[DFT-LDA] Sc2ZrGa2 (P4/mbm, #127): density of states within about 0.2 eV of the Fermi level = 1.254 states/eV per atom
[GGA-PBEsol] Ga3S4 (I41/amd, #141), neutral Ga vacancy (V_Ga) (4-fold site), 28-atom simulation cell, S-rich chemical potentials: formation energy = -1.95 eV
[DFT-LDA] Sn3PtS8 (P2/m), sheet, 2 layers: electron affinity = 4.97 eV
[r2SCAN+SOC] RuCu5 (100) surface (C2/m, #12), 3.8 Å thin film (remark: doubtful: it includes the strain energy of another functional's geometry): surface energy = 1.84 J/m²